| compound | symmetry | system | method | remark | electron effective mass m* [m0] |
|---|---|---|---|---|---|
| C<sub>4</sub>H<sub>4</sub>N<sub>6</sub>S<sub>2</sub> | C2/c, no. 15 | P = 8 GPa | HLE16 | doubtful | 4.54 |
| In2BAl2N5 | I-4m2 | - | r2SCAN meta-GGA | - | 0.22 |
| Cd<sub>7</sub>BeS<sub>6</sub>Se<sub>2</sub> | P3m1, no. 156 | (11-20)-plane biaxial strain: +2% | DFT (PBEsol) | - | 0.12 |
| LaAlSiO | P6<sub>3</sub>mc, no. 186 | P = 5 GPa | r2SCAN meta-GGA | - | 0.30 |
| Ca<sub>4</sub>ZnSe<sub>5</sub> | R-3m, no. 166 | - | r2SCAN meta-GGA | - | 0.55 |
| LiSr<sub>2</sub>AuO<sub>4</sub> | P4/mmm, no. 123 | (001)-plane biaxial strain: -1% | WC | - | 1.06 |
| LaOH | F-43m | - | HSE06 hybrid DFT | - | 0.75 |
| HfSi<sub>3</sub>C<sub>4</sub> | P-43m, no. 215 | ordered, space group Imm2, 50% unlike pairs | DFT (PBEsol) | - | 0.36 |
| C<sub>6</sub>H<sub>2</sub>Cl<sub>2</sub>O<sub>4</sub> | P2<sub>1</sub>/c, no. 14 | (001)-plane biaxial strain: +2% | r²SCAN+D3(BJ) | - | 4.17 |
| Cs<sub>2</sub>NiBrCl<sub>5</sub> | I4mm, no. 107 | (001) plane strained biaxially by +2.4%, remaining dimensions unchanged | HSE06 hybrid DFT | - | 1.26 |
| Ga<sub>2</sub>GeS<sub>5</sub> | Cmcm, no. 63 | - | r2SCAN meta-GGA | - | 0.67 |
| beta-TaNO | - | P = 5 GPa | r2SCAN meta-GGA | - | 0.85 |
| Li<sub>4</sub>CuBr<sub>5</sub> | R3m, no. 160 | -1% strain applied along the [11-20] axis | AM05 | - | 0.36 |
| HfZrTi2O8 | Cm | -0.8% biaxial strain in the (001) plane | DFT (PBEsol) | - | 0.82 |
| andalusite (Al<sub>2</sub>SiO<sub>5</sub>) | - | - | DFT (PBEsol) | - | 0.44 |
| ordered Mg<sub>0.25</sub>Cd<sub>0.75</sub>S<sub>0.5</sub>Te<sub>0.25</sub>Se<sub>0.25</sub> | Pm, no. 6 | - | r2SCAN meta-GGA | - | 0.16 |
| rhombohedral Al<sub>4</sub>C<sub>3</sub> | R-3m, no. 166 | under +1.2% shear between [1-100] and [11-20] | DFT (PBEsol) | doubtful | 0.34 |
| SrCaLa2Ag2Se6 | Pm | - | r2SCAN meta-GGA | - | 0.49 |
| C<sub>4</sub>H<sub>5</sub>N<sub>3</sub>O<sub>5</sub> | P-1, no. 2 | - | r2SCAN meta-GGA | doubtful | 4.85 |
| Ca3SO6 | R-3 | on the lattice of Ca3SeO6 | r2SCAN meta-GGA | - | 0.54 |
| Ca<sub>2</sub>LaNaSe<sub>4</sub> | Cmmm, no. 65 | - | HSE06 hybrid DFT | - | 0.44 |
| N | P-1, no. 2 | +0.75% strain applied along the [010] axis | rev-vdW-DF2 | - | 1.35 |
| WSSe | P3m1 | -0.75% biaxial strain in the (0001) plane | r²SCAN+D3(BJ) | - | 0.42 |
| CH4As2Te | P21/c | - | r²SCAN+D3(BJ) | - | 1.03 |
| SrGa2PtO6 | R-3 | - | DFT (PBEsol) | doubtful | 1.81 |
| Cs2SCl4Br2 | I4/mmm | - | HLE16 | - | 1.37 |
| C<sub>7</sub>H<sub>6</sub>N<sub>4</sub>Se | P-1, no. 2 | - | optB88-vdW | doubtful | 4.66 |
| spinel Mg<sub>2</sub>GeO<sub>4</sub> | - | P = 7.5 GPa | r²SCAN+D3(BJ) | - | 0.36 |
| CsCl<sub>3</sub> | R-3m, no. 166 | - | HSE06 hybrid DFT | - | 1.51 |
| C<sub>18</sub>H<sub>4</sub>F<sub>4</sub>N<sub>4</sub>S<sub>4</sub> | P-1, no. 2 | - | r²SCAN+rVV10 | doubtful | 2.05 |
| ZrSnSi2O8 | I-4 | -1.5% biaxial strain in the (001) plane | mBJ | - | 0.63 |
| ZnAlSbSe | R3m, no. 160 | - | r²SCAN+SOC | - | 0.13 |